First-principles data

Crystal  Case  Functional  Remark  d(Ta–I) at the transition state for the bond being cleaved [Å]  Imaginary frequency of the transition state (magnitude, rigid slab) [cm⁻¹]  Transition-state net Bader charge of the adsorbate [e]  ZPVE correction to the forward barrier height [eV]
TaI dissociation (TaI* → Ta* + I*) on TaSi2(10-12), Si terminated, at an Si precoverage of 15.7 per nm²  surface cell area 1.53 nm²  rev-vdW-DF2  the surface itself rearranges; counts from the reactant's rearranged layer; the top may be too high, as its layer is in a higher form than the reactant's; the layer is metastable  3.92  19  0.37  0.00